At the r²SCAN level, CsKH6GeO6 (R3) shows a density of 3.457 g/cm³, a mean distance to the nearest neighbour of 1.275 Å, a lattice constant a of 6.839 Å and a mean distance from the Ge site to its 6 nearest neighbours of 1.917 Å.
At the GGA-PBE level, BaTiTe2H2 (Pmm2) (+2.25% biaxial strain in the (100) plane) shows a volume of 21 Å³/atom.
At the PET-OMat-S (machine-learned potential) level, TaSi4C5 (P3m1, No. 156) shows a volume of 11 Å³/atom.
According to r²SCAN, WNiAl3 (I4mm, No. 107) (under an applied pressure of 10 GPa) has a density of states within about 0.2 eV of the Fermi level of 0.563 states/eV per atom.
According to RPBE, HfTaNb2N4 (P2/m, No. 10) (under an applied pressure of 10 GPa) has a density of states within about 0.2 eV of the Fermi level of 0.384 states/eV per atom.
According to DFT-LDA, tungsten sulfoselenide (P-6m2, No. 187) (+1.2% biaxial strain parallel to (0001)) has an electron effective mass of 0.61 m_e.
At the PET-OMAD-S (machine-learned potential) level, HfZrO4 (P-4m2) (-0.5% uniaxial strain along [001]) (remark: without LO-TO splitting) shows a highest zone-center phonon of 643 cm-1.
According to MACE-MPA-0 (machine-learned potential), Cd4Hg2SeTe5 (P3m1, No. 156) (-2.4% biaxial strain parallel to (0001)) has an energy relative to the unstrained cell of 8.885 meV/atom and a mean in-plane stress, positive in tension of -1.699 GPa.
At the MACE-MPA-0 (machine-learned potential) level, Ca (Fm-3m) (at 8 GPa) shows a bulk modulus of 40 GPa. As measured, Ca (fcc, Fm-3m) at ambient pressure has a bulk modulus of 17.2 GPa (298 K, annealed).
According to PBE+D3(BJ), CdZnSn2O6 (R3, No. 146) has an electron effective mass of 0.18 m_e.
At the SCAN level, WMoSe2Te2 (P3m1) shows a computed smallest direct gap of 1.200 eV.
According to r2SCAN+rVV10, Cs2NaCoF6 (R-3m) (+1% biaxial strain in the (0001) plane, other dimensions held) has a magnetic moment of 0.4 μB/atom.
According to GGA-PBE, NaCl-type hafnium carbide has a formation energy of -1.0 eV/atom. Experimentally, it has a formation enthalpy of -1.193 eV/atom (B1, 298 K).
At the GGA-PBEsol level, a sheet of WCrO6 (on the lattice of WMoO6) (remark: doubtful) shows a density of states within about 0.2 eV of the Fermi level of 0.160 states/eV per atom.
At the GGA-PBEsol level, potassium aluminum molybdate (P-3m1, No. 164) (under an applied pressure of 1.5 GPa) shows a volume of 15 Å³/atom.
According to HSE06@PBE, beta-germanium nitride (-1.5% biaxial strain parallel to (0001)) has a computed band gap of 3.9 eV.